First-principles data

Sc4MgC2Te (P-6m2); r2SCAN; ε′(633 nm): 5.4; imaginary permittivity ε″ at 633 nm: 9.9
palladium monoselenide (PdSe) (P63/mmc); r2SCAN; bare Drude plasma energy: 4.93 eV; smallest principal value of unscreened ħω_p: 4.27 eV; energy of the lowest plasmon mode: 10.79 eV; Q_LSP (−ε′/ε″) at 633 nm: 1.3; αs (opaque sample): 25 %; light transmittance τv of a 10 nm layer: 40 %
CaIrPt (Imma); r2SCAN; density of states at the Fermi level: 0.50 per eV per atom
Cd2SiTe4 (I-42m); r2SCAN+rVV10 shifted to the HSE06 gap; calculated optical absorption onset relative to Eg: 0.18 eV; direct optical absorption onset E_onset at 10 μm⁻¹: 2.84 eV; α_dir(589 nm): 0.00 per μm; limiting efficiency of a 0.5-micrometre-thick solar cell based on the direct absorption spectrum: 11.2 %